Formula & Space group & Case & Functional & Density of states within about 0.2 eV of the Fermi level [states/eV per atom] \\
\hline
Zr3GeO (100) surface & Cmcm, orthorhombic & d_slab = 5.3 Å & r2SCAN+D3(BJ) & 0.563 \\